1. Ti(NMe2)4 adsorbed on a free monolayer of h-BN, coverage 0.74 per nm², intact: ωB97M-V//r²SCAN+rVV10 (remark: not checked against measurements) ΔE_ads (negative means binding) -0.74 eV
2. SiCl₄ adsorbed on Pt(111)-(2×2)-O with 0.25 ML O in fcc hollows, coverage 0.94 per nm², reacted: split into SiCl3 (on O and Pt) and Cl (on Pt), 1 Si-Cl bond opened: r²SCAN+rVV10 (remark: not checked against measurements; other products may be lower) reactive adsorption energy relative to the gas-phase molecule (negative = exothermic) -1.81 eV
3. bare Ru(0001) slab, reaction [I]* + HfCp(NMe2)3 → NMe2* + [I]Hf(C5H5)(NMe2)2 (HfCp(NMe2)3 = (cyclopentadienyl)tris(dimethylamido)hafnium) at a full inhibitor layer of iodoethane (bound by EtI → C2H4* + I* + ½ H2; 2.5 per nm²), 1.57 nm² cell: r²SCAN+rVV10 (remark: not checked against measurements; from a constrained structure, not a true saddle) ETS relative to the separated reactants 1.49 eV, activation barrier from the adsorbed state 2.43 eV
4. H-passivated Si(100)-2×1 with each dimer atom bonded to one H, reaction Si-H* + Hf(NEtMe)4 → Si-Hf(NEtMe)3* + HNEtMe (Hf(NEtMe)4 = tetrakis(ethylmethylamido)hafnium), 1.18 nm² cell: ωB97M-V//r²SCAN+rVV10 (remark: not checked against measurements) reaction energy from the separated reactants to the adsorbed products -0.74 eV, E(separated products) − E(separated reactants) -0.33 eV, desorption energy E_des of the gas-phase product 0.41 eV